crystal, case, method, remark, work function [eV]
ordered Hf0.5Ti0.5SSe, nanosheet, PW91, -, 5.51
TiHfPTe2, nanosheet, DFT (PBE), -, 4.93
WSeTe, nanosheet, r2SCAN meta-GGA, doubtful, 4.72
NbWS2Se2, "nanosheet, uniaxial strain of +0.5% parallel to the shortest primitive vector", DFT (PBEsol), doubtful, 5.45
VSe2, sheet, DFT (PBE), doubtful, 5.00
GeBiSbS4, "nanosheet, uniaxial strain εyy = +1%, y in-plane and ⊥ shortest lattice vector", rev-vdW-DF2, doubtful, 6.27
CuTe (copper monotelluride), "nanosheet, +0.5% in-plane biaxial strain", r2SCAN meta-GGA, -, 4.55
NbWSe3S, nanosheet, DFT (PBEsol), -, 5.54
MnOBr, nanosheet, HSE06 hybrid DFT, doubtful: this k-mesh is coarse for a metal, 6.55
Zr2VWSe8, "nanosheet, keeping the Zr2VWS8 lattice", DFT-LDA, -, 5.23
ordered Zr0.5Ti0.5Se2, "nanosheet, -1.6% in-plane biaxial strain", PBE+SOC, -, 5.34
NbSeTe, "nanosheet, +1% in-plane biaxial strain", DFT (PBE), -, 4.88
Sn2GeTe4Se2, nanosheet, DFT-LDA, -, 5.53
NaGaSSe, nanosheet, DFT (PBEsol), doubtful, 6.37
VMoS4, "sheet, on the lattice of NbMoS4", DFT-LDA, -, 6.20
YCl (yttrium monochloride), "nanosheet, +1.2% in-plane biaxial strain", DFT (PBE), -, 4.78
GeBi2Se4, nanosheet, DFT-LDA, doubtful, 5.78
Hf3VS8, nanosheet, DFT (PBE), -, 5.87
GaP, "sheet, on the lattice of InP", DFT (PBEsol), doubtful, 5.73
NbWTe4, sheet, DFT (PBEsol), -, 5.00
CoCrS2Br2, nanosheet, DFT (PBEsol), doubtful, 5.53
HfSeTe, "nanosheet, +1.2% in-plane biaxial strain", DFT (PBE), -, 4.85
CuSn3O4, "sheet, +1.5% uniaxial strain in its plane, at right angles to a shortest lattice vector", PBEsol+D3, doubtful, 4.63
TiVSe2Te2, "nanosheet, +2% in-plane biaxial strain", DFT-LDA, doubtful, 4.92
SnSSe, nanosheet, PBEsol+SOC, doubtful, 5.44
C, sheet, SCAN, doubtful, 4.23
HfTaSe4, nanosheet, DFT (PBEsol), -, 4.92
Pt2SeTe, sheet, DFT-LDA, doubtful, 4.81
ordered Hf0.5Zr0.5Se5, nanosheet, DFT (PBEsol), -, 4.90
W2ReS6, nanosheet, rSCAN, -, 4.14
ZrSnTe4, sheet, r2SCAN+SOC, -, 5.47
TaSnS4, "nanosheet, uniaxial strain εyy = -0.75%, y in-plane and ⊥ shortest lattice vector", DFT-LDA, -, 5.68